Computed values

Calculations on the (001) surface of NdSF (P4/nmm) (6.8 Å film) with r2SCAN yield an electron affinity of 5.4 eV.
Calculations on C substituting for O (1-fold site) in tetragonal PbTiO3 (P4mm) (1 in 18) with Hartree-Fock (remark: doubtful: it relaxed to a cell whose proportions differ from the given one's by over 8%) yield a net spin moment of the cell of 2 μB and a largest spin moment on one atom of 1.976 μB.
With N12-SX, we obtain for the (100) face of tetragonal Al2BAs3 (I-4m2) (9.4-Å-thick slab) a calculated band gap of 0.4 eV.
With r2SCAN, we obtain for cubic Pd8Al15Co (F-43m) (remark: doubtful) a density of states within about 0.4 eV of the Fermi level of 0.399 states/eV per atom and a spin polarisation near the Fermi level of -5.80 %.
With PET-OMat-S (machine-learned potential), we obtain for an In_Au^× center (site 1 of 5) in tetragonal Au12CuIn3 (P4/mmm) (32-atom cell, μ_i = μ_i(pure element)) a formation energy of -0.3 eV.
With PBEsol+DMFT, we obtain for a F_i^× center in orthorhombic MnO2 (Pnnm) (supercell of 24 atoms) a largest lasting moment of a d shell in the paramagnet of 2.892 μB and a largest instantaneous moment of a d shell of 3.105 μB.
With vdW-DF-cx, we obtain for V substituting for Hf in HfO2 (P42/nmc) (25% V) a net spin moment of the cell of 1 μB and a largest spin moment on one atom of 0.912 μB.
Calculations on the (100) face of tetragonal La2Pd2In (P4/mbm) (7.8-Å-thick slab) with HSE06 yield a calculated band gap of 0.0 eV.
Calculations on tetragonal RbMnSe2 (I-4m2) with HSE06 yield a largest spin moment on one atom of 4.184 μB.
Calculations on a Bi_Te center (site 2 of 3) in monoclinic WMo3Se5Te3 (Pm) (1 of 6 replaced) with optB88-vdW (remark: doubtful: it includes the strain energy of another functional's geometry) yield a substitution energy of 1.4 eV.
With HSE06, we obtain for the (110) face of monoclinic Pd8ZnIn2 (C2/m) (7.8-Å-thick slab) a density of states within about 0.2 eV of the Fermi level of 0.291 states/eV per atom.
With r2SCAN+rVV10, we obtain for cubic TiNbMnRu (F-43m) a calculated band gap of 0.0 eV.
With SOGGA, we obtain for the (100) surface of HfPtPdCu (I-4m2) (4.0 Å film) (remark: doubtful: it includes the strain energy of another functional's geometry) a surface energy of 2.4 J/m².
With HSE06, we obtain for the (100) surface of CdHg2S3 (Imm2) (6.2 Å film) a surface energy of 0.3 J/m².
Calculations on the (101) face of tetragonal Y3PdCu2 (P4/mmm) (9.8-Å-thick slab) with PBEsol yield a surface energy of 1.5 J/m².
Calculations on cubic In4Sn4BiSb3 (P-43m) with HSEsol (remark: doubtful) yield a density of states within about 0.4 eV of the Fermi level of 0.235 states/eV per atom.